Calculated properties

isolated slab of 6 cation layers cut parallel to the (100) plane of β-Ga₂O₃ (space group C2/m), indexed on a 12.2 × 3.0 × 5.8 Å cell, 2×1 cell, bare, doped with 2 Zn for Ga and 1 O vacancy per 35 Å² cell, dopants in the second cation layer by r²SCAN on r²SCAN+rVV10 geometries (remark: not checked against measurements) => solution energy (taking up wurtzite ZnO and giving off β-Ga2O3) 0.817 eV per Zn, Δ(E_vac,near − E_vac,far) on doping (faces near to and far from the dopants) -0.09 eV
freestanding Hf₀.₅Zr₀.₅O₂ membrane with (001) faces and 6 cation layers, derived from the monoclinic P21/c polymorph, Hf and Zr in alternate planes, 2×1 cell, bare, doped with 1 Zn for Hf and 1 O vacancy per 53 Å² cell, dopants in the middle layers by one-shot HSE06 on r²SCAN+rVV10 orbitals and geometries (remark: not checked against measurements) => solution energy, taking up wurtzite ZnO and giving off monoclinic HfO₂ 1.570 eV per Zn
polar o-phase (Pca21) ZrO₂ (100) film with 6 layers of metal ions and vacuum on both sides, polar axis c, 1×2 cell, bare, doped with 1 Zn for Zr and 1 O vacancy per 51 Å² cell, dopants in the outermost cation layer by one-shot HSE06 on r²SCAN+rVV10 orbitals and geometries (remark: not checked against measurements) => solution energy, taking up wurtzite ZnO and giving off monoclinic ZrO₂ 0.006 eV per Zn